compound & space group & case & functional & remark & result \\
\hline
L12 ZrPt$_3$ & - & - & PBEsol + Boltzmann transport with electron-phonon scattering & the same calculation in r2SCAN missed its lab check on Hall coefficients for a constant mean free path & ordinary low-field Hall coefficient R$_H$ at 295 K (negative for electrons) 39.4 ×10⁻¹⁰ m³/C; μ$_{Hall}$ (T = 295 K, e-ph scattering only) 390 cm²/(V s) \\
NbPtSi & Pnma & r2SCAN structure, axes b < a < c & LAK + Boltzmann transport with a constant relaxation time & the same calculation in r2SCAN missed its lab check on Hall coefficients for a constant mean free path & low-field Hall coefficient R$_0$ for H ∥ a at T = 295 K -2.38 ×10⁻¹⁰ m³/C; ordinary Hall coefficient for B ∥ b and ω$_{cτ}$ ≪ 1 at 295 K (R$_H$ < 0 for electrons) -6.02 ×10⁻¹⁰ m³/C; ordinary weak-field Hall coefficient at 295 K with the field along the c axis (negative for electron-like carriers) 1.97 ×10⁻¹⁰ m³/C; ordinary ⟨R$_H$⟩ (295 K, B → 0, orientation average) -2.14 ×10⁻¹⁰ m³/C \\
ZrW2 & Fd-3m & r2SCAN structure & r2SCAN + Boltzmann transport with a constant mean free path & this method missed its lab check; the mean Hall coefficient's sign depends on the scattering that is assumed; the bands' parts of the mean Hall coefficient nearly cancel, so unequal scattering could change even its sign & ordinary low-field Hall coefficient R$_H$ at 295 K (negative for electrons) -1.43 ×10⁻¹⁰ m³/C \\
CaPdIn & Pnma & r2SCAN structure, axes b < a < c & HSE06 + Boltzmann transport with a constant mean free path & the same calculation in r2SCAN missed its lab check; a component's sign depends on the scattering that is assumed; so anisotropic that a polycrystal's value can lie far from the mean & low-field Hall coefficient R$_0$ for H ∥ a at T = 295 K 3.65 ×10⁻¹⁰ m³/C; ordinary Hall coefficient for B ∥ b and ω$_{cτ}$ ≪ 1 at 295 K (R$_H$ < 0 for electrons) 0.781 ×10⁻¹⁰ m³/C; ordinary weak-field Hall coefficient at 295 K with the field along the c axis (negative for electron-like carriers) 2.53 ×10⁻¹⁰ m³/C; ordinary ⟨R$_H$⟩ (295 K, B → 0, orientation average) 2.32 ×10⁻¹⁰ m³/C \\
Ta$_6$S & P-1, triclinic & r2SCAN cell and atomic positions, with b > c > a & PBEsol + Boltzmann transport with a constant mean free path & the same calculation in r2SCAN missed its lab check; the mean Hall coefficient's sign depends on the scattering that is assumed & ordinary ⟨R$_H$⟩ (295 K, B → 0, orientation average) 0.731 ×10⁻¹⁰ m³/C \\
BaSb$_2$ & P2$_1$/m, monoclinic & relaxed using the r2SCAN functional, b the shortest axis and c the longest & HSE06 + Boltzmann transport with a constant relaxation time & the same calculation in r2SCAN missed its lab check on Hall coefficients for a constant mean free path; without dispersion, so weakly bound layers or chains may lie too far apart; its Fermi surface is small, so slight doping could change this greatly; this method found a gap on its coarse mesh, which may be false & ordinary ⟨R$_H$⟩ (295 K, B → 0, orientation average) -1690 ×10⁻¹⁰ m³/C \\
MnP-type PtGe & Pnma, orthorhombic & relaxed using the r2SCAN functional, b the shortest axis and c the longest & HSE06 + Boltzmann transport with a constant relaxation time & the same calculation in r2SCAN missed its lab check on Hall coefficients for a constant mean free path; the mean Hall coefficient's sign depends on the scattering that is assumed & low-field Hall coefficient R$_0$ for H ∥ a at T = 295 K 1.20 ×10⁻¹⁰ m³/C; ordinary Hall coefficient for B ∥ b and ω$_{cτ}$ ≪ 1 at 295 K (R$_H$ < 0 for electrons) -3.11 ×10⁻¹⁰ m³/C; ordinary weak-field Hall coefficient at 295 K with the field along the c axis (negative for electron-like carriers) 2.49 ×10⁻¹⁰ m³/C; ordinary ⟨R$_H$⟩ (295 K, B → 0, orientation average) 0.193 ×10⁻¹⁰ m³/C \\
Hf$_2$Zn & I4/mmm, tetragonal & DFT-r2SCAN optimised crystal structure & r2SCAN + Boltzmann transport with a constant relaxation time & this method missed its lab check on Hall coefficients for a constant mean free path & low-field Hall coefficient R$_0$ for H ∥ a at T = 295 K -3.08 ×10⁻¹⁰ m³/C; ordinary weak-field Hall coefficient at 295 K with the field along the c axis (negative for electron-like carriers) -2.39 ×10⁻¹⁰ m³/C; ordinary ⟨R$_H$⟩ (295 K, B → 0, orientation average) -2.85 ×10⁻¹⁰ m³/C \\
Mg & Im-3m, cubic & DFT-r2SCAN optimised crystal structure & LAK + Boltzmann transport with a constant mean free path & the same calculation in r2SCAN missed its lab check; the lattice has imaginary phonons at 295 K in one or more functionals & ordinary low-field Hall coefficient R$_H$ at 295 K (negative for electrons) -0.559 ×10⁻¹⁰ m³/C \\
Zr$_5$Pb$_3$Sn & P6$_3$/mcm, hexagonal & DFT-r2SCAN optimised crystal structure & r2SCAN + Boltzmann transport with a constant mean free path & this method missed its lab check; the bands' parts of the mean Hall coefficient nearly cancel, so unequal scattering could change even its sign; so anisotropic that a polycrystal's value can lie far from the mean & low-field Hall coefficient R$_0$ for H ∥ a at T = 295 K -0.237 ×10⁻¹⁰ m³/C; ordinary weak-field Hall coefficient at 295 K with the field along the c axis (negative for electron-like carriers) 7.95 ×10⁻¹⁰ m³/C; ordinary ⟨R$_H$⟩ (295 K, B → 0, orientation average) 2.49 ×10⁻¹⁰ m³/C \\
Y3Rh3Ga8 & Immm & r2SCAN structure, axes a < b < c & PBEsol + Boltzmann transport with a constant mean free path & the same calculation in r2SCAN missed its lab check; the mean Hall coefficient's sign depends on the scattering that is assumed & low-field Hall coefficient R$_0$ for H ∥ a at T = 295 K -3.96 ×10⁻¹⁰ m³/C; ordinary Hall coefficient for B ∥ b and ω$_{cτ}$ ≪ 1 at 295 K (R$_H$ < 0 for electrons) 3.10 ×10⁻¹⁰ m³/C; ordinary weak-field Hall coefficient at 295 K with the field along the c axis (negative for electron-like carriers) 3.10 ×10⁻¹⁰ m³/C; ordinary ⟨R$_H$⟩ (295 K, B → 0, orientation average) 0.749 ×10⁻¹⁰ m³/C \\
Li$_2$AgGe & R-3m, rhombohedral & DFT-r2SCAN optimised crystal structure & r2SCAN + SOC + Boltzmann transport with a constant mean free path & the same calculation in r2SCAN missed its lab check; so anisotropic that a polycrystal's value can lie far from the mean & low-field Hall coefficient R$_0$ for H ∥ a at T = 295 K 4.40 ×10⁻¹⁰ m³/C; ordinary weak-field Hall coefficient at 295 K with the field along the c axis (negative for electron-like carriers) 4.04 ×10⁻¹⁰ m³/C; ordinary ⟨R$_H$⟩ (295 K, B → 0, orientation average) 4.28 ×10⁻¹⁰ m³/C \\
beta-MgAgSb & P4/nmm & r2SCAN structure & LAK + Boltzmann transport with a constant relaxation time & the same calculation in r2SCAN missed its lab check on Hall coefficients for a constant mean free path & low-field Hall coefficient R$_0$ for H ∥ a at T = 295 K 8.39 ×10⁻¹⁰ m³/C; ordinary weak-field Hall coefficient at 295 K with the field along the c axis (negative for electron-like carriers) 2.59 ×10⁻¹⁰ m³/C; ordinary ⟨R$_H$⟩ (295 K, B → 0, orientation average) 6.46 ×10⁻¹⁰ m³/C \\
LaTe2 & Pma2 & r2SCAN structure, axes b < a < c & PBEsol + Boltzmann transport with a constant relaxation time & the same calculation in r2SCAN missed its lab check on Hall coefficients for a constant mean free path; without dispersion, so weakly bound layers or chains may lie too far apart; so anisotropic that a polycrystal's value can lie far from the mean & low-field Hall coefficient R$_0$ for H ∥ a at T = 295 K -129 ×10⁻¹⁰ m³/C; ordinary Hall coefficient for B ∥ b and ω$_{cτ}$ ≪ 1 at 295 K (R$_H$ < 0 for electrons) -65.3 ×10⁻¹⁰ m³/C; ordinary weak-field Hall coefficient at 295 K with the field along the c axis (negative for electron-like carriers) 15.8 ×10⁻¹⁰ m³/C; ordinary ⟨R$_H$⟩ (295 K, B → 0, orientation average) -59.5 ×10⁻¹⁰ m³/C \\
BaNi$_2$Ge$_2$ & I4/mmm, tetragonal & DFT-r2SCAN optimised crystal structure & HSE06 + Boltzmann transport with a constant mean free path & the same calculation in r2SCAN missed its lab check; so anisotropic that a polycrystal's value can lie far from the mean & low-field Hall coefficient R$_0$ for H ∥ a at T = 295 K 1.80 ×10⁻¹⁰ m³/C; ordinary weak-field Hall coefficient at 295 K with the field along the c axis (negative for electron-like carriers) 0.118 ×10⁻¹⁰ m³/C; ordinary ⟨R$_H$⟩ (295 K, B → 0, orientation average) 1.24 ×10⁻¹⁰ m³/C \\
SrNb4O6 & P4/mmm & r2SCAN structure & LAK + Boltzmann transport with a constant mean free path & the same calculation in r2SCAN missed its lab check; the mean Hall coefficient's sign depends on the scattering that is assumed; so anisotropic that a polycrystal's value can lie far from the mean; numerically unsure, as it hardly conducts in one direction & low-field Hall coefficient R$_0$ for H ∥ a at T = 295 K 3.09 ×10⁻¹⁰ m³/C; ordinary weak-field Hall coefficient at 295 K with the field along the c axis (negative for electron-like carriers) -3.77 ×10⁻¹⁰ m³/C; ordinary ⟨R$_H$⟩ (295 K, B → 0, orientation average) 0.802 ×10⁻¹⁰ m³/C \\
Li$_2$PdSb & F-43m, cubic & DFT-r2SCAN optimised crystal structure & r2SCAN + Boltzmann transport with a constant mean free path & this method missed its lab check & ordinary low-field Hall coefficient R$_H$ at 295 K (negative for electrons) 2.55 ×10⁻¹⁰ m³/C \\
L21 Ni$_2$HfAl & - & - & RPBE + Boltzmann transport with electron-phonon scattering & the same calculation in r2SCAN missed its lab check on Hall coefficients for a constant mean free path; may not be converged & ordinary low-field Hall coefficient R$_H$ at 295 K (negative for electrons) -0.202 ×10⁻¹⁰ m³/C; μ$_{Hall}$ (T = 295 K, e-ph scattering only) 0.56 cm²/(V s) \\
LaPd & Cmcm, orthorhombic & r2SCAN cell and atomic positions, with b > c > a & r2SCAN + SOC + Boltzmann transport with a constant mean free path & the same calculation in r2SCAN missed its lab check & low-field Hall coefficient R$_0$ for H ∥ a at T = 295 K -1.96 ×10⁻¹⁰ m³/C; ordinary Hall coefficient for B ∥ b and ω$_{cτ}$ ≪ 1 at 295 K (R$_H$ < 0 for electrons) 0.270 ×10⁻¹⁰ m³/C; ordinary weak-field Hall coefficient at 295 K with the field along the c axis (negative for electron-like carriers) -0.430 ×10⁻¹⁰ m³/C; ordinary ⟨R$_H$⟩ (295 K, B → 0, orientation average) -0.708 ×10⁻¹⁰ m³/C \\
Mg$_2$Ga & P-62c, hexagonal & DFT-r2SCAN optimised crystal structure & PBEsol + Boltzmann transport with a constant mean free path & the same calculation in r2SCAN missed its lab check & low-field Hall coefficient R$_0$ for H ∥ a at T = 295 K 1.35 ×10⁻¹⁰ m³/C; ordinary weak-field Hall coefficient at 295 K with the field along the c axis (negative for electron-like carriers) 0.034 ×10⁻¹⁰ m³/C; ordinary ⟨R$_H$⟩ (295 K, B → 0, orientation average) 0.912 ×10⁻¹⁰ m³/C \\
Y$_3$Ag$_3$Ga$_8$ & Immm, orthorhombic & crystal structure from r²SCAN, cell edges a, b, c in order of increasing length & HSE06 + Boltzmann transport with a constant mean free path & the same calculation in r2SCAN missed its lab check & low-field Hall coefficient R$_0$ for H ∥ a at T = 295 K -19.8 ×10⁻¹⁰ m³/C; ordinary Hall coefficient for B ∥ b and ω$_{cτ}$ ≪ 1 at 295 K (R$_H$ < 0 for electrons) -10.2 ×10⁻¹⁰ m³/C; ordinary weak-field Hall coefficient at 295 K with the field along the c axis (negative for electron-like carriers) -9.28 ×10⁻¹⁰ m³/C; ordinary ⟨R$_H$⟩ (295 K, B → 0, orientation average) -13.1 ×10⁻¹⁰ m³/C \\
Pt$_5$Al$_3$ & Pbam, orthorhombic & r2SCAN-relaxed structure, c < a < b & PBEsol + Boltzmann transport with a constant mean free path & the same calculation in r2SCAN missed its lab check & low-field Hall coefficient R$_0$ for H ∥ a at T = 295 K -8.52 ×10⁻¹⁰ m³/C; ordinary Hall coefficient for B ∥ b and ω$_{cτ}$ ≪ 1 at 295 K (R$_H$ < 0 for electrons) -4.98 ×10⁻¹⁰ m³/C; ordinary weak-field Hall coefficient at 295 K with the field along the c axis (negative for electron-like carriers) -3.31 ×10⁻¹⁰ m³/C; ordinary ⟨R$_H$⟩ (295 K, B → 0, orientation average) -5.60 ×10⁻¹⁰ m³/C \\
filled skutterudite Co$_4$SnSb$_{12}$ & - & DFT-r2SCAN optimised crystal structure & r2SCAN + Boltzmann transport with a constant mean free path & this method missed its lab check; the bands' parts of the mean Hall coefficient nearly cancel, so unequal scattering could change even its sign & ordinary low-field Hall coefficient R$_H$ at 295 K (negative for electrons) -4.14 ×10⁻¹⁰ m³/C \\
LuCd2 & P6/mmm & r2SCAN structure & HSE06 + Boltzmann transport with a constant relaxation time & the same calculation in r2SCAN missed its lab check on Hall coefficients for a constant mean free path; the lattice has imaginary phonons at 295 K in one or more functionals; the mean Hall coefficient's sign depends on the scattering that is assumed & low-field Hall coefficient R$_0$ for H ∥ a at T = 295 K -0.997 ×10⁻¹⁰ m³/C; ordinary weak-field Hall coefficient at 295 K with the field along the c axis (negative for electron-like carriers) 2.30 ×10⁻¹⁰ m³/C; ordinary ⟨R$_H$⟩ (295 K, B → 0, orientation average) 0.103 ×10⁻¹⁰ m³/C \\